SiBr2CH3 on the Si-terminated C49-TiSi2(021) surface (a < c < b)
functional: rev-vdW-DF2
net Bader charge on the adsorbate: -0.15 e
work function change on adsorption (one adsorbate per 1.36 nm²): -0.15 eV
highest harmonic wavenumber of the adsorbate: 3026 cm-1

AlMe2Cl adsorbed on 4H-SiC(0001), with one OH on each top Si atom, coverage 1.02 per nm², intact
functional: r2SCAN+rVV10
remark: an idealized termination
net Bader charge on the adsorbate: 0.07 e
vacuum level shift on adsorption: 0.90 eV

EtOH adsorbed on dried amorphous SiO2, with strained, exposed Si and 1.4 free OH per nm², coverage 0.69 per nm², intact
functional: r2SCAN+rVV10
remark: one small patch, and a learned potential made the glass; the surface is metastable, as it has a lower form
net Bader charge on the adsorbate: 0.03 e
vacuum level shift on adsorption: -0.89 eV

imidazole adsorbed on TiN(111), with a full layer of O in the places of the next N, coverage 1.08 per nm², intact
functional: r2SCAN+rVV10
remark: an idealized termination; a bond of the surface opens
net Bader charge on the adsorbate: 0.16 e
work function change on adsorption: -3.44 eV

NH3 on the wurtzite ZnO (10-10) surface, bare, coverage 0.75 per nm², intact
functional: r2SCAN+rVV10
net Bader charge on the adsorbate: 0.12 e
vacuum level shift on adsorption: -0.67 eV

atomic F adsorbed on hydroxylated monoclinic ZrO2(-111), with 4.5 bridging OH per nm², coverage 0.75 per nm²
functional: r2SCAN+rVV10
remark: a bond of the surface opens
net Bader charge on the adsorbate: -0.75 e
vacuum level shift on adsorption: 0.29 eV
magnitude of the adsorbate's Hirshfeld spin moment: 0.00 μB

N2H4 on hydroxylated rutile SnO2(110) (4.7 terminal OH, 4.7 bridging OH per nm²), coverage 0.78 per nm², intact
functional: r2SCAN+rVV10
net Bader charge on the adsorbate: 0.06 e
vacuum level shift on adsorption: -0.02 eV

CH3CC on the Si-terminated (110) surface of Mo3Si
functional: rev-vdW-DF2
net Bader charge on the adsorbate: -1.73 e
work function change on adsorption (one adsorbate per 1.35 nm²): -0.14 eV
highest harmonic wavenumber of the adsorbate: 3002 cm-1

ZrCl4 adsorbed on a bare Cu2O(111) slab, coverage 0.81 per nm², intact
functional: r2SCAN+rVV10
remark: partly dissociated, with a bond stretched by over 18%; the gap nearly closes, so it's sensitive to the cell and method; a bond of the surface opens
net Bader charge on the adsorbate: 0.01 e
vacuum level shift on adsorption: 1.22 eV

MoO2(NH3)Cl2 adsorbed on Mo/N-terminated β-Mo2N(001)
functional: rev-vdW-DF2
net Bader charge on the adsorbate: -1.42 e
work function change on adsorption (one adsorbate per 1.08 nm²): -0.63 eV
highest harmonic wavenumber of the adsorbate: 3483 cm-1

phenol adsorbed on hydroxylated α-Al2O3(0001), with 15.3 bridging OH per nm², coverage 0.73 per nm², intact
functional: r2SCAN+rVV10
net Bader charge on the adsorbate: -0.03 e
vacuum level shift on adsorption: 0.31 eV

CHCHCHC(CH)CHC on Ru(0001) with 3.9 preadsorbed O atoms per nm², 1.02 nm² cell
functional: rev-vdW-DF2
remark: the layer rearranges into a higher form than its reference, and a lower one may exist
net Bader charge on the adsorbate: -1.09 e
work function change on adsorption: -0.69 eV
highest harmonic wavenumber of the adsorbate: 3060 cm-1